Relaxed structures from a DFT study of an ordered monolayer of the carboxylic acid C12H25NO2 (R-COOH → RCOO* + H*, R = 11-aminoundecyl, H* on a surface anion) on bare monoclinic HfO2(-111)

They can include metastable forms, forms that only their symmetry keeps from distorting, and reference structures, such as a clean host or a free molecule. Many lattices were held, and may come from another functional. Learned potentials proposed many of the starting structures, and made any amorphous part.

A slab (24 C, 50 H, 12 Hf, 2 N and 28 O atoms), relaxed in rev-vdW-DF2 with the first 12 atoms held:
116
Lattice="6.2653 3.6776 0 -5.6051 3.6776 0 0 0 48" pbc="T T F"
O -3.946 3.174 1
O 4.985 4.093 1.448
O -1.22 4.177 1.553
Hf -2.428 2.306 1.904
O 2.559 4.306 1.949
O 1.771 1.988 2.135
Hf 3.791 2.556 2.16
Hf 0.645 3.773 2.445
Hf -5.026 3.994 2.425
O 0.221 5.776 2.943
O -0.571 2.208 3.154
O -3.358 3.061 3.492
O 3.736 2.907 4.125
O 1.034 3.855 4.503
O 0.228 0.268 4.739
Hf -0.12 5.71 5.055
O -1.39 4.098 5.204
Hf -0.282 2.261 5.289
Hf -3.333 3.499 5.48
O -2.213 1.678 5.572
Hf 2.787 3.778 5.749
O 1.78 1.828 6.009
O 1.642 5.602 6.273
O 4.462 2.853 6.628
O -0.237 2.693 7.331
O -2.982 3.624 7.661
O 2.418 3.664 7.861
Hf 1.454 1.719 8.118
O 0.188 0.134 8.264
Hf 1.969 5.673 8.42
Hf 4.508 3.292 8.648
O 0.015 5.075 8.693
Hf -1.255 3.471 8.96
O -2.286 1.587 9.075
O -2.435 5.364 9.431
O 0.485 2.507 9.783
H -2.663 5.34 10.486
O 1.754 6.157 10.497
H 0.479 2.268 10.727
O 5.226 3.219 10.714
O -1.433 3.454 11.175
C 0.715 6.459 11.191
O -2.892 5.039 11.846
C -2.099 4.071 12.082
H 1.128 4.123 12.542
H 2.616 5.055 12.592
C 0.824 6.26 12.679
C 1.606 4.992 13.031
H -4.933 3.476 13.089
H -0.195 6.252 13.1
H -1.549 1.54 13.339
H -0.078 2.509 13.419
C -1.909 3.67 13.534
C -1.095 2.413 13.841
H -2.917 3.594 13.979
H -1.455 4.547 14.033
H 2.038 2.628 14.407
H 3.508 3.589 14.48
C 1.694 4.76 14.535
C 2.488 3.508 14.902
H 0.674 4.686 14.963
H 2.15 5.643 15.022
H 5.598 3.718 15.327
H 0.81 1.006 15.369
C -1.01 2.181 15.356
C -0.216 0.943 15.779
H -2.035 2.107 15.769
H -0.565 3.074 15.834
H -2.71 4.82 16.335
C 2.573 3.281 16.41
H -1.224 5.771 16.375
C 3.36 2.032 16.801
H 1.549 3.213 16.828
H 3.028 4.168 16.891
C -0.144 0.765 17.299
H -3.943 3.249 17.328
H 0.837 5.979 17.287
H 5.094 4.392 17.709
C 1.295 6.879 17.739
H 0.312 1.665 17.753
H -1.829 3.361 18.234
H -0.343 4.31 18.277
C -2.15 5.499 18.311
H 2.435 1.763 18.737
C -1.364 4.249 18.703
H 3.92 2.711 18.777
H 1.684 4.557 19.215
H 3.172 5.5 19.247
C 1.371 6.698 19.257
H -4.433 3.913 19.719
C 2.151 5.449 19.673
H 0.345 6.641 19.67
H -0.956 1.896 20.149
H 0.537 2.837 20.17
C -1.271 4.039 20.215
C -0.481 2.788 20.6
H -2.293 3.98 20.635
H -0.809 4.926 20.686
H 2.493 3.093 21.111
H 4.016 3.986 21.084
C 2.249 5.243 21.187
C 3.011 3.967 21.546
H -3.524 2.443 21.647
H 1.232 5.208 21.621
H -0.015 0.557 22.08
C -0.37 2.591 22.108
N 0.443 1.405 22.432
H -1.394 2.551 22.537
H 0.118 3.473 22.557
H -2.339 5.362 22.902
C 3.169 3.722 23.042
N 3.86 2.442 23.26
H 0.5 1.284 23.448
H 2.168 3.772 23.524
H 3.779 4.524 23.495
H -1.612 5.944 24.259

A slab (24 C, 50 H, 12 Hf, 2 N and 28 O atoms), relaxed in rev-vdW-DF2 with the first 12 atoms held:
116
Lattice="6.2653 3.6776 0 -5.6051 3.6776 0 0 0 48" pbc="T T F"
O -3.946 3.174 1
O 4.985 4.093 1.448
O -1.22 4.177 1.553
Hf -2.428 2.306 1.904
O 2.559 4.306 1.949
O 1.771 1.988 2.135
Hf 3.791 2.556 2.16
Hf 0.645 3.773 2.445
Hf -5.026 3.994 2.425
O 0.221 5.776 2.943
O -0.571 2.208 3.154
O -3.358 3.061 3.492
O 3.737 2.908 4.125
O 1.035 3.855 4.503
O 0.228 0.268 4.739
Hf -0.12 5.71 5.055
O -1.389 4.098 5.203
Hf -0.281 2.261 5.289
Hf -3.332 3.5 5.48
O -2.212 1.679 5.573
Hf 2.787 3.779 5.749
O 1.781 1.828 6.008
O 1.643 5.603 6.273
O 4.462 2.853 6.629
O -0.235 2.696 7.33
O -2.98 3.625 7.66
O 2.42 3.665 7.862
Hf 1.456 1.72 8.118
O 0.189 0.135 8.263
Hf 1.971 5.674 8.42
Hf 4.51 3.293 8.649
O 0.018 5.077 8.694
Hf -1.254 3.473 8.959
O -2.284 1.588 9.075
O -2.433 5.364 9.431
O 0.486 2.508 9.782
H -2.661 5.34 10.49
O 1.758 6.16 10.496
H 0.48 2.272 10.727
O 5.23 3.22 10.716
O -1.429 3.457 11.176
C 0.719 6.461 11.191
O -2.887 5.044 11.843
C -2.094 4.076 12.082
H 1.139 4.125 12.542
H 2.625 5.06 12.589
C 0.831 6.262 12.679
C 1.616 4.995 13.03
H -4.927 3.479 13.088
H -0.187 6.253 13.103
H -1.544 1.548 13.342
H -0.073 2.518 13.418
C -1.904 3.678 13.534
C -1.088 2.422 13.842
H -2.912 3.602 13.98
H -1.451 4.557 14.032
H 2.045 2.629 14.408
H 3.518 3.587 14.472
C 1.706 4.761 14.534
C 2.5 3.509 14.9
H 0.687 4.688 14.964
H 2.164 5.644 15.021
H 5.6 3.727 15.329
H 0.816 1.009 15.359
C -1 2.191 15.356
C -0.208 0.951 15.777
H -2.023 2.12 15.774
H -0.551 3.083 15.833
H -2.704 4.82 16.346
C 2.592 3.284 16.408
H -1.212 5.763 16.365
C 3.376 2.033 16.8
H 1.57 3.222 16.831
H 3.054 4.17 16.883
C -0.125 0.773 17.296
H -3.938 3.235 17.305
H 0.83 5.983 17.287
H 0.344 1.667 17.747
H 5.115 4.411 17.714
C 1.304 6.879 17.73
H -1.824 3.37 18.262
H -0.328 4.304 18.284
C -2.122 5.514 18.312
H 2.465 1.793 18.745
C -1.347 4.259 18.716
H 3.96 2.726 18.764
H 1.694 4.561 19.212
H 3.189 5.493 19.237
C 1.396 6.704 19.247
H -4.391 3.918 19.693
C 2.168 5.452 19.664
H 0.378 6.67 19.68
H -0.94 1.923 20.211
H 0.551 2.87 20.219
C -1.25 4.074 20.23
C -0.471 2.825 20.645
H -2.271 4.023 20.656
H -0.792 4.969 20.688
H 2.652 3.118 21.104
H 4.105 4.118 21.131
C 2.267 5.257 21.178
H -3.545 2.48 21.635
C 3.088 4.027 21.559
H 1.251 5.187 21.608
H 1.252 1.396 22.11
C -0.376 2.663 22.158
N 0.311 1.408 22.52
H -1.393 2.627 22.586
H 0.103 3.567 22.586
H 5.134 3.072 22.998
C 3.234 3.808 23.062
N 4.213 2.739 23.31
H 0.453 1.367 23.533
H 2.264 3.503 23.495
H 3.503 4.775 23.542
H 4.29 2.541 24.31

A slab (24 C, 50 H, 12 Hf, 2 N and 28 O atoms), relaxed in rev-vdW-DF2 with the first 12 atoms held:
116
Lattice="6.2653 3.6776 0 -5.6051 3.6776 0 0 0 48" pbc="T T F"
O -3.946 3.174 1
O 4.985 4.093 1.448
O -1.22 4.177 1.553
Hf -2.428 2.306 1.904
O 2.559 4.306 1.949
O 1.771 1.988 2.135
Hf 3.791 2.556 2.16
Hf 0.645 3.773 2.445
Hf -5.026 3.994 2.425
O 0.221 5.776 2.943
O -0.571 2.208 3.154
O -3.358 3.061 3.492
O 3.736 2.906 4.126
O 1.034 3.854 4.503
O 0.228 0.267 4.739
Hf -0.12 5.71 5.055
O -1.389 4.098 5.206
Hf -0.282 2.26 5.288
Hf -3.333 3.498 5.479
O -2.213 1.678 5.572
Hf 2.787 3.778 5.749
O 1.78 1.827 6.009
O 1.642 5.602 6.274
O 4.462 2.853 6.628
O -0.238 2.69 7.331
O -2.982 3.623 7.662
O 2.418 3.662 7.861
Hf 1.454 1.718 8.117
O 0.189 0.132 8.268
Hf 1.969 5.671 8.42
Hf 4.508 3.292 8.647
O 0.015 5.074 8.691
Hf -1.255 3.47 8.96
O -2.286 1.585 9.075
O -2.435 5.364 9.431
O 0.485 2.507 9.783
H -2.664 5.34 10.483
O 1.751 6.149 10.498
H 0.481 2.267 10.726
O 5.224 3.215 10.715
O -1.435 3.453 11.173
C 0.712 6.452 11.191
O -2.899 5.032 11.848
C -2.104 4.066 12.081
H 1.109 4.11 12.541
H 2.603 5.033 12.584
C 0.819 6.249 12.679
C 1.595 4.976 13.028
H -4.934 3.461 13.091
H -0.2 6.245 13.1
H -1.572 1.527 13.336
H -0.093 2.484 13.407
C -1.912 3.66 13.532
C -1.107 2.397 13.834
H -2.919 3.593 13.982
H -1.448 4.534 14.03
H 2.014 2.609 14.404
H 3.492 3.558 14.463
C 1.688 4.743 14.532
C 2.475 3.486 14.895
H 0.671 4.677 14.965
H 2.154 5.623 15.016
H 0.792 0.97 15.35
C -1.015 2.165 15.349
H 5.568 3.699 15.323
C -0.232 0.919 15.769
H -2.038 2.104 15.77
H -0.557 3.054 15.823
H -2.738 4.795 16.333
C 2.571 3.26 16.402
H -1.24 5.727 16.352
C 3.348 2.003 16.79
H 1.551 3.204 16.829
H 3.041 4.142 16.877
C -0.149 0.744 17.288
H -3.965 3.201 17.298
H 0.8 5.953 17.285
H 0.324 1.638 17.737
H 5.092 4.386 17.708
C 1.278 6.849 17.724
H -1.885 3.332 18.252
H -0.374 4.241 18.256
C -2.149 5.479 18.3
H 2.439 1.77 18.737
C -1.389 4.215 18.699
H 3.944 2.685 18.753
H 1.638 4.531 19.214
H 3.147 5.441 19.232
C 1.372 6.677 19.242
H -4.409 3.888 19.688
C 2.127 5.416 19.662
H 0.349 6.649 19.667
H -1.035 1.874 20.164
H 0.488 2.765 20.211
C -1.28 4.025 20.213
C -0.539 2.752 20.622
H -0.769 4.905 20.649
H -2.293 4.025 20.657
H 2.386 3.067 21.085
H 3.942 3.898 21.122
C 2.225 5.221 21.177
H -3.517 2.403 21.635
C 2.921 3.912 21.554
H 1.207 5.221 21.613
H -0.014 0.537 22.018
C -0.482 2.545 22.142
H -1.518 2.548 22.532
N 0.202 1.34 22.613
H 1.224 1.454 22.636
H 0.01 3.414 22.614
H -1.413 5.648 22.907
C 3 3.648 23.056
N 3.277 2.218 23.295
H 2.024 3.874 23.521
H 3.746 4.323 23.519
H 3.329 2.025 24.298

A slab (12 C, 25 H, 12 Hf, 1 N and 26 O atoms), relaxed in rev-vdW-DF2 with the first 12 atoms held:
76
Lattice="6.2653 3.6776 0 -5.6051 3.6776 0 0 0 48" pbc="T T F"
O -3.946 3.174 1
O 4.985 4.093 1.448
O -1.22 4.177 1.553
Hf -2.428 2.306 1.904
O 2.559 4.306 1.949
O 1.771 1.988 2.135
Hf 3.791 2.556 2.16
Hf 0.645 3.773 2.445
Hf -5.026 3.994 2.425
O 0.221 5.776 2.943
O -0.571 2.208 3.154
O -3.358 3.061 3.492
O 3.732 2.902 4.126
O 1.035 3.856 4.503
O 0.228 0.273 4.741
Hf -0.108 5.704 5.029
O -1.388 4.1 5.204
Hf -0.286 2.263 5.314
Hf -3.338 3.505 5.489
O -2.218 1.674 5.579
Hf 2.76 3.788 5.744
O 1.781 1.822 6.045
O 1.625 5.616 6.288
O 4.48 2.857 6.597
O -0.218 2.747 7.34
O -2.985 3.58 7.654
O 2.406 3.687 7.829
Hf 1.486 1.726 8.192
O -5.381 3.804 8.428
Hf 4.504 3.224 8.538
Hf 2.039 5.678 8.463
Hf -1.26 3.544 8.944
O 0.103 5.119 8.877
O -2.2 1.5 9.02
O -2.346 5.401 9.282
O 0.457 2.571 9.827
O -3.988 2.635 10.531
H 0.388 2.183 10.716
O -1.884 3.221 11.06
H 2.343 3.644 11.212
C -2.932 2.524 11.257
H 1.408 1.401 12.194
C 2.284 4.088 12.222
H 1.279 4.542 12.288
H 4.365 4.73 12.362
C 3.352 5.17 12.362
H 3.416 2.484 13.135
C 1.329 1.922 13.17
H 0.339 2.419 13.193
H 0.865 6.749 13.241
H -3.001 2.019 13.331
C 2.433 2.978 13.262
C -5.351 3.539 14.245
H -3.233 4.021 14.204
C 1.403 0.871 14.279
H 2.44 3.415 14.28
H -0.194 4.667 14.275
H 5.559 4.068 14.389
H -1.174 2.563 15.221
H 1.98 5.572 15.177
H 1.415 1.38 15.263
C -0.138 5.133 15.279
C 1.028 6.122 15.308
H -1.083 5.691 15.415
C -1.17 3.01 16.233
H 0.936 3.512 16.234
H -2.141 3.529 16.346
C -0.037 4.032 16.336
H 1.079 6.594 16.31
N 4.123 4.572 17.03
H 3.201 5.004 17.141
H -0.111 1.37 17.153
C -1.082 1.887 17.26
H -0.037 4.49 17.345
H 4.178 3.813 17.713
H -1.096 2.326 18.281

A slab (12 C, 25 H, 12 Hf, 1 N and 26 O atoms), relaxed in rev-vdW-DF2 with the first 12 atoms held:
76
Lattice="6.2653 3.6776 0 -5.6051 3.6776 0 0 0 48" pbc="T T F"
O -3.946 3.174 1
O 4.985 4.093 1.448
O -1.22 4.177 1.553
Hf -2.428 2.306 1.904
O 2.559 4.306 1.949
O 1.771 1.988 2.135
Hf 3.791 2.556 2.16
Hf 0.645 3.773 2.445
Hf -5.026 3.994 2.425
O 0.221 5.776 2.943
O -0.571 2.208 3.154
O -3.358 3.061 3.492
O 3.734 2.916 4.136
O 1.04 3.849 4.502
O 0.233 0.271 4.737
Hf -0.127 5.707 5.067
O -1.397 4.103 5.193
Hf -0.276 2.256 5.264
Hf -3.345 3.499 5.477
O -2.21 1.681 5.577
Hf 2.788 3.781 5.776
O 1.785 1.83 6.053
O 1.631 5.594 6.283
O 4.475 2.865 6.66
O -0.204 2.764 7.271
O -3.022 3.586 7.607
O 2.422 3.688 7.916
Hf 1.49 1.736 8.181
O 0.203 0.169 8.362
Hf 1.991 5.695 8.461
Hf 4.489 3.241 8.71
O 0.068 5.083 8.724
Hf -1.265 3.518 8.772
O -2.259 1.631 9.119
O -2.377 5.31 9.324
O 0.292 2.531 9.874
H -0.102 1.778 10.362
O 1.828 6.184 10.563
O 5.322 3.318 10.762
C 0.882 6.746 11.224
H 1.846 1.334 11.599
H 2.883 3.385 12.615
C -5.051 3.557 12.611
C -3.842 4.526 12.587
H -2.905 3.957 12.717
H -0.336 0.378 13.019
H 1.437 6.364 13.252
H 0.699 2.494 13.48
C 1.644 1.94 13.649
C 2.808 2.93 13.622
H -2.332 1.786 13.664
H 3.761 2.388 13.778
H 1.712 4.571 14.499
H 1.551 1.488 14.655
H -1.314 3.893 14.687
C 2.665 4.033 14.671
C 3.824 5.03 14.679
H 4.769 4.497 14.894
H -3.537 3.038 15.496
H -0.316 5.994 15.63
C -2.601 2.482 15.697
C -1.416 3.448 15.697
H 2.568 3.575 15.676
H -0.488 2.875 15.877
H -2.486 5.113 16.577
C -0.37 5.566 16.648
H -2.711 2.042 16.71
C -1.531 4.573 16.727
H 0.584 5.027 16.806
N -0.052 0.331 17.428
H -4.743 3.563 17.546
H 4.173 3.559 17.507
C 5.134 3.033 17.649
H -1.58 4.136 17.744
H -0.101 1.092 18.11
H -0.488 6.292 18.679

A slab (12 C, 25 H, 12 Hf, 1 N and 26 O atoms), relaxed in rev-vdW-DF2 with the first 12 atoms held:
76
Lattice="6.2653 3.6776 0 -5.6051 3.6776 0 0 0 48" pbc="T T F"
O -3.946 3.174 1
O 4.985 4.093 1.448
O -1.22 4.177 1.553
Hf -2.428 2.306 1.904
O 2.559 4.306 1.949
O 1.771 1.988 2.135
Hf 3.791 2.556 2.16
Hf 0.645 3.773 2.445
Hf -5.026 3.994 2.425
O 0.221 5.776 2.943
O -0.571 2.208 3.154
O -3.358 3.061 3.492
O 3.734 2.913 4.137
O 1.039 3.847 4.503
O 0.234 0.27 4.738
Hf -0.129 5.708 5.069
O -1.397 4.104 5.199
Hf -0.275 2.255 5.263
Hf -3.346 3.497 5.476
O -2.211 1.681 5.571
Hf 2.789 3.78 5.779
O 1.787 1.828 6.055
O 1.63 5.593 6.283
O 4.48 2.875 6.664
O -0.207 2.75 7.27
O -3.028 3.578 7.608
O 2.424 3.684 7.917
Hf 1.49 1.732 8.182
O 0.206 0.167 8.399
Hf 1.99 5.689 8.462
Hf 4.49 3.236 8.721
O 0.057 5.082 8.698
Hf -1.267 3.512 8.766
O -2.256 1.627 9.127
O -2.381 5.3 9.331
O 0.311 2.561 9.858
H -0.025 1.824 10.407
O 1.797 6.104 10.56
O 5.299 3.25 10.811
C 0.847 6.615 11.259
H 1.766 1.185 11.754
H 0.308 1.784 12.57
C 1.139 1.058 12.656
C 1.217 6.981 12.676
H 3.011 3.016 12.824
H 1.986 6.272 13.023
H 0.339 6.924 13.337
C 2.502 2.856 13.795
H 1.634 3.545 13.799
C 1.998 1.412 13.867
H -2.743 4.4 13.907
H 4.374 4.897 13.906
H 1.429 1.257 14.805
H 4.34 2.563 14.895
C 3.453 3.226 14.932
C 3.91 4.684 14.891
H 3.021 5.344 14.946
H -0.439 3.023 14.972
H 2.968 3.023 15.907
H -0.5 0.703 15.974
C -1.38 1.373 16.009
C -0.918 2.829 15.953
H -1.798 3.501 15.991
H 0.98 4.834 15.984
H 0.925 2.532 17.046
H -3.766 2.861 17.016
C 0.518 4.665 16.977
H 4.414 4.853 16.991
H -0.35 5.347 17.031
C 0.052 3.212 17.072
N 1.951 6.452 17.877
H -0.434 3.039 18.051
H 2.356 4.328 18.061
C 1.517 5.059 18.06
H -3.7 3.068 18.641
H 1.033 4.984 19.049
